Simulation summary

Calculations on hexagonal CaZnOTe (P6₃mc) with DFT (PBEsol) yield a second-order elastic constant C13 of 29.52 GPa, a second-order elastic constant C33 of 77.45 GPa, a second-order elastic constant C44 of 21.43 GPa, a Poisson's ratio (Hill) of 0.292, a polycrystalline P-wave velocity of 4.277 km s⁻¹ and a transverse acoustic velocity vT in polycrystalline form of 2.318 km s⁻¹. With LAK, we obtain for rhombohedral Li₄SrAs₂ (R3̄m) a mean atomic volume of 19.5 Å³ per atom. With HSE06 hybrid DFT, we obtain for orthorhombic GaVO₄ (Cmmm) (using the GaTaO₄ cell parameters) a calculated VBM–CBM gap of 1.74 eV. Calculations on hexagonal VPtAl (P6₃/mmc) (FM ordering) with DFT-LDA (remark: doubtful) yield a largest atomic spin magnetic moment of 0.000 Bohr magnetons. With SCAN+rVV10, we obtain for monoclinic PdAuAg₂Bi₆ (P2) a mean density of states in a window of roughly ±0.2 eV centred on EF of 0.407 states/eV per atom. With r2SCAN meta-GGA, we obtain for tetragonal Ir₂NiCuAl₂ (P4mm) (uniaxial ε_[110] = -3.6%, ε⊥ = 0) a calculated VBM–CBM gap of 0.00 eV. Calculations on Sc3NiCu2Al3 (P-62m) with PBEsol+DMFT yield a max. long-lived d moment (PM state) of 0.029 Bohr magnetons, a largest instantaneous d-shell magnetic moment of 0.947 Bohr magnetons and a m*/m_band of 1.020. Calculations on NiAg5In4 (C2/m) (+2.4% biaxial strain in the (001) plane, other dimensions held) with HSEsol (remark: doubtful) yield a strain-induced change in total energy of 11.53 meV per atom.